crystal & case & method & remark & formation energy in the +2 charge state with the Fermi level at the valence band maximum [eV] & formation energy in the +1 charge state with the Fermi level at the valence band maximum [eV] & energy of defect formation with the Fermi level at the gap centre [eV] \\
\hline
corundum-type gallia & Cu interstitial defect (Cu$_{\mathrm{i}}$), at the chemical-potential limit giving the lowest formation energy, Δμ(Cu) = 0 eV (elemental reference) & r²SCAN with HSE06 band edges & a lower state may be missing; not checked against measurements & -2.27 & 0.47 & 2.36 \\